Calculated properties

HSE06 run on Ca2Nd2Mn2O9 [P21/c] finished: formation energy = -2.69 eV per atom
r2SCAN+rVV10 run on Na2ScSbSe4 [R-3m, rhombohedral] finished: formation energy = -1.28 eV per atom
r2SCAN+rVV10 run on YSbO3 [R-3, rhombohedral] finished: formation energy = -2.60 eV per atom
r2SCAN+rVV10 run on BaHgTe2 [Pa-3] finished: formation energy = -1.10 eV per atom
B3LYP run on Ba15SrThSn15O48 [P1, triclinic] finished: formation energy = -2.35 eV per atom
r2SCAN run on TiNbB4 [P6/mmm, hexagonal] finished: formation energy = -0.96 eV per atom
r2SCAN+rVV10 run on Ba2SnSe3F2 [Pnma, orthorhombic] finished: formation energy = -2.43 eV per atom
r2SCAN run on Nb3S4 [P63/m, hexagonal] finished: formation energy = -1.30 eV per atom
r2SCAN run on Pd2AuTl [P4/mmm, tetragonal] finished: formation energy = -0.23 eV per atom
r2SCAN run on Ti2CN [R-3m, rhombohedral] finished: formation energy = -1.50 eV per atom
r2SCAN run on ZrTiN2 [P63/mmc] finished: formation energy = -1.84 eV per atom
HSE06 run on TlLa11Nb4O28 [Pm, monoclinic] finished: formation energy = -3.23 eV per atom
r2SCAN run on Ni5Fe4S4 [I4/m, tetragonal] finished: formation energy = -0.26 eV per atom
r2SCAN+rVV10 run on Cs2Pt3Ge4 [I4/mmm, tetragonal] finished: formation energy = -0.34 eV per atom
r2SCAN run on Gd4Ti3O12 [P21/c, monoclinic] finished: formation energy = -3.54 eV per atom
r2SCAN run on Hf3Cd4B4 [R-3m, rhombohedral] finished: formation energy = -0.61 eV per atom
r2SCAN run on La2N3H3 [P-1, triclinic] finished: formation energy = -0.98 eV per atom
r2SCAN run on MgO (magnesium oxide) [P63/mmc, hexagonal] finished: formation energy = -2.94 eV per atom; vs experiment: MgO (Fm-3m): formation enthalpy = -601.7 kJ/mol (298 K, coarse-crystalline)
r2SCAN run on MgPt2Te2 [R-3m, rhombohedral] finished: formation energy = -0.45 eV per atom
r2SCAN run on LiBaBO3 [P213, cubic] finished: formation energy = -2.77 eV per atom
r2SCAN run on Mg47Zn6RuN36 [P-6, hexagonal] finished: formation energy = -0.76 eV per atom
r2SCAN run on MgSi2O5 [C2/c, monoclinic] finished: formation energy = -2.95 eV per atom
r2SCAN run on Sr3W2O9 [C2/c, monoclinic] finished: formation energy = -2.92 eV per atom
r2SCAN run on Na2Nb2Si3O12 [C2/c, monoclinic] finished: formation energy = -2.86 eV per atom
HSEsol run on Ag8CdIn7Te8S7At [P1, triclinic] finished: formation energy = -0.41 eV per atom
r2SCAN run on Fe2ReSi [I4/mmm, tetragonal] finished: formation energy = 0.04 eV per atom
PBEsol run on Hf7B10N2 [P-6m2, hexagonal] finished: formation energy = -1.23 eV per atom
r2SCAN+rVV10 run on Cs2AuH2 [I4/mmm] finished: formation energy = -0.26 eV per atom
r2SCAN run on MgIr2PtGaGe [Pnma, orthorhombic] finished: formation energy = -0.43 eV per atom
PBE0 run on NaLiCa2Lu2Si2O8F4 [Fdd2, orthorhombic] finished: formation energy = -3.36 eV per atom
HSE06 run on Zn3MoN4 [Pmn21, orthorhombic] finished: formation energy = -0.23 eV per atom
r2SCAN run on BaRuIrAs2 [I-4m2, tetragonal] finished: formation energy = -0.82 eV per atom